Compound	Space group	Case	Method	Result
CaCrF4	#140	neutral F vacancy (VF), 24-atom cell, μi = μi(pure element)	r2SCAN meta-GGA	formation energy 6.1 eV
HfZr2TiO8	C222	-	MACE-MPA-0 (machine-learned potential)	formation energy -3.5 eV per atom
MoN	P63/mmc	(10-10) surface, 9.8 Å film	PET-OMAD-S (machine-learned potential)	surface energy 1.8 J/m²
chalcopyrite CGSe	-	(110)-oriented surface, d_slab = 4.0 Å	DFT (PBE)	ionization potential 5.3 eV